When BaSrSn (space group Pnma, no. 62) (temperature: 300) is calculated with Boltzmann equation in r2SCAN, the isotropic average of the lattice thermal conductivity at room temperature at the r2SCAN level is 1.04 W m-1 K-1, the lattice contribution to the thermal conductivity along the least conducting axis at room temperature, calculated by solving the BTE with the r²SCAN functional is 0.91 W m-1 K-1, the κ_L anisotropy (max/min) at room temperature from the r²SCAN phonon BTE is 1.22, the average phonon broadening relative to mode frequency at room temperature from the BTE with the r2SCAN functional is 1.80 % and the r2SCAN BTE coherent share of κ_lat at room temperature is 9.35 %.
We ran Boltzmann equation in r2SCAN on Ti₂Nb₃Co₄CuGe₅ (space group R3m, no. 160) (temperature: 300) and found that its isotropic average of the lattice thermal conductivity at room temperature at the r2SCAN level is 17.9 W m-1 K-1, its lattice contribution to the thermal conductivity along the least conducting axis at room temperature, calculated by solving the BTE with the r²SCAN functional is 13.91 W m-1 K-1, its κ_L anisotropy (max/min) at room temperature from the r²SCAN phonon BTE is 1.43, its average phonon broadening relative to mode frequency at room temperature from the BTE with the r2SCAN functional is 0.37 % and its r2SCAN BTE coherent share of κ_lat at room temperature is 1.47 %.